First-principles data

Ag₂Tl (Cmcm, orthorhombic) / HSE06 / elastic Debye temperature: 149.9 K
Pb₃HgTe₄ (P4/mmm, tetragonal), under an applied pressure of 4 GPa / vdW-DF-cx / calculated band gap: 0.00 eV
K₅AgO₂Te (P4/mmm, tetragonal) / PBEsol / elastic constant C13: 15.30 GPa / elastic constant C33: 52.84 GPa / elastic constant C44: 7.77 GPa / Poisson's ratio (Hill average): 0.298 / longitudinal speed of sound in a polycrystal: 3.667 km/s / transverse speed of sound in a polycrystal: 1.968 km/s
gamma-InSe (R3m, rhombohedral), (101̄0) in-plane biaxial strain of +2.4% / r2SCAN+D3(BJ) / volume: 30.7 Å³/atom
RbV₂S₂O (P4/mmm, tetragonal) / r²SCAN / transverse speed of sound in a polycrystal: 3.172 km/s / elastic Debye temperature: 393.1 K
Pd₂In₃Bi (Fmm2, orthorhombic) / PET-OMat-S (machine-learned potential) / formation energy: -0.34 eV/atom
C₄Cl₃CoO₄Sn (R3, rhombohedral) / r2SCAN+rVV10 / volume: 19.4 Å³/atom
Zr₆AuBi₂ (P6̄2m, hexagonal) / PBEsol / density of states within about 0.2 eV of the Fermi level: 0.669 states/eV per atom / shear modulus (Hill average): 54.98 GPa / Young's modulus (Hill average): 142.7 GPa / elastic constant C11: 194.2 GPa / elastic constant C12: 90.26 GPa / elastic constant C13: 85.38 GPa
Y2GaAl4Si (Amm2), +1.5% biaxial strain in the (001) plane, other dimensions held / PBEsol (remark: doubtful) / energy relative to the unstrained cell: 4.310 meV/atom
Cd3Zn2Te5 (Cm), +1.6% biaxial strain in the (100) plane / PET-OMAD-S (machine-learned potential) / volume: 32.1 Å³/atom
ZnAl₃AsSe₄ (P1, triclinic) / PET-MAD-S 1.6+D3(BJ) (machine-learned potential) / bulk modulus: 47 GPa
BaCaHg₂As₂ (P3̄m1, trigonal) / r²SCAN / density of states within about 0.2 eV of the Fermi level: 0.348 states/eV per atom
TiMnFe₄ (F4̄3m, cubic) / PBEsol+DMFT / calculated band gap: 0.00 eV
Te₂Se (P6₃mc, hexagonal), -1.5% axial strain in the [0001] direction / TASK (remark: doubtful) / hole mass (harmonic mean over directions): 0.312 m_e
SrAg₂SiS₃Se (P1, triclinic) / TPSS / hole mass (harmonic mean over directions): 0.396 m_e
Ag₁₃In₃ (Amm2, orthorhombic), +1% axial strain in the [100] direction / HSE06 / calculated band gap: 0.00 eV
CoNi₃Cu₂ (P3m1, trigonal) / r²SCAN / density of states within about 0.2 eV of the Fermi level: 0.846 states/eV per atom / spin polarisation near the Fermi level: -64.12 % / largest spin moment on one atom: 1.919 μB
Co₅Cu₂Al₇ (Cmmm, orthorhombic) / r²SCAN (remark: doubtful: it includes the strain energy of another functional's geometry) / formation energy: -0.47 eV/atom
LaNi₄Pb (Cmmm, orthorhombic) / SOGGA (remark: doubtful: it includes the strain energy of another functional's geometry) / formation energy: -0.21 eV/atom
ZnTiN₂ (I4₁/amd, tetragonal) / TM / density of states within about 0.2 eV of the Fermi level: 0.068 states/eV per atom
HfTiZr₂O₂ (P1, triclinic), under an applied pressure of 1.5 GPa / HSE06 / volume: 14.7 Å³/atom
NaLiTa₂O₆ (R3, rhombohedral), R3-ordered, unlike-pair fraction 46% / HISS (remark: doubtful: it includes the strain energy of another functional's geometry) / energy relative to the R3 order with 100% unlike pairs: 35.67 meV/atom
PbMgS₂ (P3m1, trigonal), under an applied pressure of 8 GPa / AM05 / hole mass (harmonic mean over directions): 0.526 m_e
BaCu3O4 (Pm-3n) / r²SCAN / reflectance at 589 nm: 25.20 % / refractive index at 589 nm: 1.919 / extinction coefficient at 589 nm: 1.320 / refractive index at 193 nm: 1.438 / extinction coefficient at 193 nm: 0.939